DFT results

In-Zn-O in the amorphous phase (In:Zn at. ratio 1:3), O atom (bonded to 1 In and 3 Zn; 2.79 Å from the defect) at interstitial H (charge +1; as a hydroxyl; nearest metals Zn at 2.4 Å, Zn at 2.4 Å, Zn at 2.6 Å, Zn at 2.6 Å and In at 2.6 Å) / r2SCAN meta-GGA (remark: such values missed their lab check; a learned potential made the glass) / ¹⁷O NMR quadrupolar coupling parameter C_Q -1.62 MHz / quadrupolar asymmetry 0.31
Ga-Zn-O in the amorphous phase (Ga:Zn at. ratio 2:1), O atom (bonded to 3 Ga and 1 Zn; 3.14 Å from the defect) at an O vacancy holding one H (charge -1; as H on metal; the missing O was bonded to 3 Ga; nearest metals Ga at 1.2 Å, Ga at 1.8 Å, Ga at 2.8 Å, Ga at 2.9 Å and Zn at 3.5 Å) / LAK on r2SCAN geometries (remark: such values missed their lab check; a learned potential made the glass; metals trap two of the electrons; the sign means little, as η is near 1) / ¹⁷O NMR quadrupolar coupling parameter C_Q 2.77 MHz
In-Ga-O in the amorphous phase (In:Ga at. ratio 2:1), O atom (neighbours Ga at 1.88 Å (which has 5 O), Ga at 1.98 Å (6 O), In at 2.18 Å (5 O), In at 2.50 Å (4 O); 2.75 Å from the defect) at an O vacancy (charge 0; the missing O was bonded to 4 In; nearest metals In at 1.6 Å, In at 2.2 Å, In at 2.2 Å, In at 2.6 Å and In at 3.6 Å) / LAK on r2SCAN geometries (remark: such values missed their lab check; a learned potential made the glass) / ¹⁷O NMR quadrupolar coupling parameter C_Q 3.50 MHz / quadrupolar asymmetry 0.87
amorphous In-Ga-Zn oxide (In:Ga:Zn = 3:2:1), O atom (bonded to 1 In and 2 Ga; 2.58 Å from the defect) at interstitial H (charge -1; as a hydroxyl; nearest metals Zn at 2.4 Å, Ga at 2.4 Å, Ga at 2.5 Å, Ga at 2.7 Å and In at 2.9 Å) / r2SCAN meta-GGA (remark: such values missed their lab check; a learned potential made the glass; metals trap two of the electrons, and in HSE06 such forms are almost never as stable as charge +1; includes a lasting rearrangement of the glass) / ¹⁷O NMR quadrupolar coupling parameter C_Q 3.80 MHz / quadrupolar asymmetry 0.55
amorphous In-Ga oxide (In:Ga = 3:1), O atom (bonded to 2 In and 1 Ga; 2.90 Å from the defect) at an O vacancy (charge +2; the missing O was bonded to 3 In; nearest metals In at 2.5 Å, In at 2.6 Å, In at 2.9 Å, Ga at 3.1 Å and In at 3.2 Å) / r2SCAN meta-GGA (remark: such values missed their lab check; a learned potential made the glass; includes a lasting rearrangement of the glass) / ¹⁷O NMR quadrupolar coupling parameter C_Q 3.94 MHz / quadrupolar asymmetry 0.20
a-In–Ga–Zn–O with cation ratio In:Ga:Zn = 1:4:1, O atom (bonded to 1 In, 1 Ga and 1 Zn; 2.82 Å from the defect) at interstitial H (charge -1; as H on metal; nearest metals Zn at 1.7 Å, In at 1.8 Å, Ga at 2.8 Å, Ga at 2.9 Å and Ga at 3.4 Å) / r2SCAN meta-GGA (remark: such values missed their lab check; a learned potential made the glass; usually not the lowest form at this charge) / ¹⁷O NMR quadrupolar coupling parameter C_Q 3.57 MHz / quadrupolar asymmetry 0.73
amorphous In-Zn oxide (In:Zn = 5:1), O atom (bonded to 2 In and 2 Zn; 3.13 Å from the defect) at interstitial H (charge -1; as H on metal; nearest metals Zn at 1.7 Å, In at 1.9 Å, In at 2.3 Å, In at 3.1 Å and In at 3.4 Å) / r2SCAN meta-GGA (remark: such values missed their lab check; a learned potential made the glass; usually not the lowest form at this charge) / ¹⁷O NMR quadrupolar coupling parameter C_Q -3.15 MHz / quadrupolar asymmetry 0.71
amorphous-phase In$_{2}$O$_{3}$, O atom (bonded to 3 In at 2.09 to 2.21 Å), pristine structure from quench run 5 / r2SCAN meta-GGA (remark: such values missed their lab check; a learned potential made the glass) / ¹⁷O NMR quadrupolar coupling parameter C_Q 3.51 MHz / quadrupolar asymmetry 0.83
a-In–Ga–Zn–O with cation ratio In:Ga:Zn = 1:3:2, O atom (bonded to 1 Ga and 2 Zn; 2.54 Å from the defect) at an O vacancy with one H 2.2 Å away (charge -1; as H on metal; the missing O was bonded to 3 Ga; the metals nearest to the vacant site are Ga at 1.6 Å, Ga at 1.6 Å, Ga at 2.5 Å, Ga at 3.2 Å and Ga at 3.3 Å) / HSE06 on r2SCAN geometries (remark: such values missed their lab check; a learned potential made the glass; metals trap two of the electrons, and in HSE06 such forms are almost never as stable as charge +1; the sign means little, as η is near 1) / ¹⁷O NMR quadrupolar coupling parameter C_Q 4.56 MHz
amorphous-phase Ga$_{2}$O$_{3}$, O atom (bonded to 4 Ga; to 3 Ga without the defect; 2.76 Å from the defect) at an O vacancy holding one H (charge -1; as H on metal; the missing O was bonded to 3 Ga; nearest metals Ga at 1.6 Å, Ga at 1.9 Å, Ga at 2.1 Å, Ga at 3.2 Å and Ga at 3.4 Å) / LAK on r2SCAN geometries (remark: such values missed their lab check; a learned potential made the glass; metals trap two of the electrons) / ¹⁷O NMR quadrupolar coupling parameter C_Q 3.82 MHz
a-In–Ga–Zn–O with cation ratio In:Ga:Zn = 2:3:1, O atom (bonded to 2 In and 2 Zn; 3.50 Å from the defect) at an O vacancy with one H 3.4 Å away (charge -1; as H on metal; the missing O was bonded to 2 In, 1 Ga and 1 Zn; the metals nearest to the vacant site are In at 1.5 Å, In at 1.8 Å, In at 2.6 Å, In at 2.8 Å and Ga at 3.4 Å) / HSE06 on r2SCAN geometries (remark: such values missed their lab check; a learned potential made the glass; metals trap two of the electrons, and in HSE06 such forms are almost never as stable as charge +1; the sign means little, as η is near 1) / ¹⁷O NMR quadrupolar coupling parameter C_Q 1.47 MHz
amorphous In-Ga-Zn oxide (In:Ga:Zn = 3:1:2), O atom (bonded to 1 In and 2 Ga; 2.70 Å from the defect) at an O vacancy (charge 0; the missing O was bonded to 4 In; nearest metals In at 2.0 Å, In at 2.1 Å, In at 2.2 Å, In at 2.6 Å and Ga at 3.5 Å) / r2SCAN meta-GGA (remark: such values missed their lab check; a learned potential made the glass; includes a lasting rearrangement of the glass) / ¹⁷O NMR quadrupolar coupling parameter C_Q 5.41 MHz / quadrupolar asymmetry 0.13
amorphous In-Ga oxide (In:Ga = 1:2), O atom (bonded to 1 In and 2 Ga; to 2 In and 2 Ga without the defect; 1.75 Å from the defect) at interstitial H (charge -1; as a hydroxyl; nearest metals Ga at 2.3 Å, Ga at 2.5 Å, Ga at 2.5 Å, Ga at 2.6 Å and In at 3.0 Å) / HSE06 on r2SCAN geometries (remark: such values missed their lab check; a learned potential made the glass; metals trap two of the electrons, and in HSE06 such forms are almost never as stable as charge +1; includes a lasting rearrangement of the glass) / ¹⁷O NMR quadrupolar coupling parameter C_Q 4.21 MHz
amorphous In-Ga-Zn oxide (In:Ga:Zn = 3:1:1), O atom (bonded to 1 In and 2 Ga; 3.81 Å from the defect) at interstitial H (charge -1; as a hydroxyl; nearest metals Ga at 2.4 Å, In at 2.5 Å, In at 2.6 Å, Ga at 2.9 Å and In at 3.1 Å) / LAK on r2SCAN geometries (remark: such values missed their lab check; a learned potential made the glass; it may ionize in a larger cell; metals trap two of the electrons, and in HSE06 such forms are almost never as stable as charge +1; includes a lasting rearrangement of the glass) / ¹⁷O NMR quadrupolar coupling parameter C_Q 5.24 MHz
a-In–Ga–Zn–O with cation ratio In:Ga:Zn = 1:3:6, O atom (bonded to 2 Ga and 1 Zn; 3.02 Å from the defect) at an O vacancy holding one H (charge +1; as H on metal; the missing O was bonded to 4 Zn; nearest metals Zn at 2.0 Å, Zn at 2.0 Å, Zn at 2.9 Å, Zn at 2.9 Å and Zn at 3.3 Å) / HSE06 on r2SCAN geometries (remark: such values missed their lab check; a learned potential made the glass; the sign means little, as η is near 1) / ¹⁷O NMR quadrupolar coupling parameter C_Q 5.28 MHz
a-In–Ga–Zn–O with cation ratio In:Ga:Zn = 4:1:1, O atom (bonded to 3 In and 1 Ga; 2.27 Å from the defect) at an O vacancy (charge +2; the missing O was bonded to 2 In and 1 Ga; nearest metals In at 2.0 Å, Ga at 2.1 Å, In at 2.7 Å, Zn at 3.1 Å and Ga at 3.1 Å) / HSE06 on r2SCAN geometries (remark: such values missed their lab check; a learned potential made the glass) / ¹⁷O NMR quadrupolar coupling parameter C_Q 2.95 MHz
a-In–Ga–Zn–O with cation ratio In:Ga:Zn = 5:1:3, O atom (bonded to 1 In and 3 Zn; 3.82 Å from the defect) at interstitial H (charge +1; as a hydroxyl; nearest metals In at 2.5 Å, Ga at 2.5 Å, Zn at 2.9 Å, In at 2.9 Å and In at 3.1 Å) / HSE06 on r2SCAN geometries (remark: such values missed their lab check; a learned potential made the glass; includes a lasting rearrangement of the glass) / ¹⁷O NMR quadrupolar coupling parameter C_Q 3.74 MHz
Ga-Zn-O in the amorphous phase (Ga:Zn at. ratio 5:1), O atom (bonded to 2 Ga and 1 Zn at 1.84 to 1.94 Å), pristine structure from quench run 5 / r2SCAN meta-GGA (remark: such values missed their lab check; a learned potential made the glass) / ¹⁷O NMR quadrupolar coupling parameter C_Q 5.63 MHz / quadrupolar asymmetry 0.20
Ga-Zn-O in the amorphous phase (Ga:Zn at. ratio 1:1), O atom (bonded to 2 Ga and 1 Zn; 2.50 Å from the defect) at interstitial H (charge -1; as H on metal; nearest metals Zn at 1.7 Å, Zn at 1.7 Å, Zn at 2.8 Å, Zn at 3.1 Å and Ga at 3.2 Å) / LAK on r2SCAN geometries (remark: such values missed their lab check; a learned potential made the glass; usually not the lowest form at this charge) / ¹⁷O NMR quadrupolar coupling parameter C_Q 5.16 MHz
a-In–Ga–Zn–O with cation ratio In:Ga:Zn = 1:1:2, O atom (bonded to 1 Ga and 3 Zn at 1.88 to 2.14 Å), pristine structure from quench run 7 / HSE06 on r2SCAN geometries (remark: such values missed their lab check; a learned potential made the glass) / ¹⁷O NMR quadrupolar coupling parameter C_Q -3.29 MHz
In-Zn-O in the amorphous phase (In:Zn at. ratio 1:1), O atom (bonded to 3 In; 3.90 Å from the defect) at interstitial H (charge +1; as a hydroxyl; nearest metals Zn at 2.5 Å, Zn at 2.5 Å, In at 2.7 Å, In at 3.0 Å and In at 3.0 Å) / LAK on r2SCAN geometries (remark: such values missed their lab check; a learned potential made the glass) / ¹⁷O NMR quadrupolar coupling parameter C_Q 3.29 MHz
Ga-Zn-O in the amorphous phase (Ga:Zn at. ratio 1:2), O atom (bonded to 1 Ga and 2 Zn at 1.81 to 1.93 Å), pristine structure from quench run 6 / r2SCAN meta-GGA (remark: such values missed their lab check; a learned potential made the glass; the sign means little, as η is near 1) / ¹⁷O NMR quadrupolar coupling parameter C_Q 4.21 MHz / quadrupolar asymmetry 0.90
In-Ga-O in the amorphous phase (In:Ga at. ratio 1:1), O atom (bonded to 1 In and 2 Ga at 1.83 to 2.20 Å), pristine structure from quench run 5 / HSE06 on r2SCAN geometries (remark: such values missed their lab check; a learned potential made the glass) / ¹⁷O NMR quadrupolar coupling parameter C_Q 5.11 MHz
amorphous In-Ga-Zn oxide (In:Ga:Zn = 2:1:1), O atom (bonded to 1 In, 1 Ga and 1 Zn at 1.88 to 2.19 Å), defect-free, quenched sample 8 / r2SCAN meta-GGA (remark: such values missed their lab check; a learned potential made the glass) / ¹⁷O NMR quadrupolar coupling parameter C_Q 4.04 MHz / quadrupolar asymmetry 0.42
In-Ga-O in the amorphous phase (In:Ga at. ratio 1:5), O atom (bonded to 2 In and 1 Ga at 1.82 to 2.08 Å), pristine structure from quench run 5 / r2SCAN meta-GGA (remark: such values missed their lab check; a learned potential made the glass) / ¹⁷O NMR quadrupolar coupling parameter C_Q 4.78 MHz / quadrupolar asymmetry 0.34
Ga-Zn-O in the amorphous phase (Ga:Zn at. ratio 1:5), O atom (bonded to 1 Ga and 3 Zn; 3.64 Å from the defect) at interstitial H (charge -1; as H on metal; nearest metals Zn at 1.6 Å, Zn at 1.6 Å, Zn at 2.8 Å, Zn at 2.9 Å and Zn at 3.2 Å) / LAK on r2SCAN geometries (remark: such values missed their lab check; a learned potential made the glass; usually not the lowest form at this charge; includes a lasting rearrangement of the glass) / ¹⁷O NMR quadrupolar coupling parameter C_Q 3.33 MHz
In-Zn-O in the amorphous phase (In:Zn at. ratio 1:2), O atom (bonded to 2 In and 2 Zn; 3.83 Å from the defect) at an O vacancy with one H 2.4 Å away (charge -1; as H on metal; the missing O was bonded to 2 In and 2 Zn; the metals nearest to the vacant site are In at 1.8 Å, Zn at 2.2 Å, In at 2.4 Å, Zn at 2.4 Å and Zn at 3.5 Å) / HSE06 on r2SCAN geometries (remark: such values missed their lab check; a learned potential made the glass; it may ionize in a larger cell; metals trap two of the electrons, and in HSE06 such forms are almost never as stable as charge +1) / ¹⁷O NMR quadrupolar coupling parameter C_Q 1.53 MHz
a-In–Ga–Zn–O with cation ratio In:Ga:Zn = 10:1:1, O atom (bonded to 3 In; 2.71 Å from the defect) at an O vacancy (charge 0; the missing O was bonded to 4 In; nearest metals In at 1.5 Å, In at 1.9 Å, In at 2.4 Å, In at 2.6 Å and In at 3.7 Å) / HSE06 on r2SCAN geometries (remark: such values missed their lab check; a learned potential made the glass; includes a lasting rearrangement of the glass) / ¹⁷O NMR quadrupolar coupling parameter C_Q 4.74 MHz
melt-quenched amorphous InGaZnO$_{4}$ (quench rate 3 K/ps), O atom (neighbours Zn at 1.89 Å (which has 4 O), Zn at 1.95 Å (5 O), Zn at 2.05 Å (3 O), In at 2.11 Å (4 O); 2.52 Å from the defect) at an O vacancy holding one H (charge +1; as H on metal; the missing O was bonded to 2 In and 2 Zn; nearest metals Zn at 1.9 Å, In at 2.0 Å, Zn at 2.3 Å, In at 2.4 Å and Ga at 3.4 Å) / r2SCAN meta-GGA (remark: such values missed their lab check; a learned potential made the glass) / ¹⁷O NMR quadrupolar coupling parameter C_Q -3.30 MHz / quadrupolar asymmetry 0.77
a-In–Ga–Zn–O with cation ratio In:Ga:Zn = 1:1:4, O atom (bonded to 1 In and 3 Zn; 2.86 Å from the defect) at an O vacancy holding one H (charge +1; as H on metal; the missing O was bonded to 1 In and 3 Zn; nearest metals Zn at 1.8 Å, Zn at 1.8 Å, Zn at 2.0 Å, In at 2.4 Å and Ga at 3.6 Å) / HSE06 on r2SCAN geometries (remark: such values missed their lab check; a learned potential made the glass) / ¹⁷O NMR quadrupolar coupling parameter C_Q -1.82 MHz
amorphous In-Zn oxide (In:Zn = 2:1), O atom (bonded to 3 In and 1 Zn; 3.17 Å from the defect) at an O vacancy holding one H (charge +1; as H on metal; the missing O was bonded to 3 In; nearest metals In at 2.0 Å, In at 2.3 Å, In at 2.4 Å, In at 3.1 Å and In at 3.2 Å) / r2SCAN meta-GGA (remark: such values missed their lab check; a learned potential made the glass; the structure isn't a minimum in HSE06) / ¹⁷O NMR quadrupolar coupling parameter C_Q -2.17 MHz / quadrupolar asymmetry 0.41
a-In–Ga–Zn–O with cation ratio In:Ga:Zn = 2:1:3, O atom (bonded to 4 Zn; 2.26 Å from the defect) at interstitial H (charge +1; as a hydroxyl; nearest metals Zn at 2.2 Å, Zn at 2.4 Å, Zn at 2.4 Å, Zn at 2.5 Å and Zn at 3.2 Å) / r2SCAN meta-GGA (remark: such values missed their lab check; a learned potential made the glass; includes a lasting rearrangement of the glass) / ¹⁷O NMR quadrupolar coupling parameter C_Q 3.14 MHz / quadrupolar asymmetry 0.68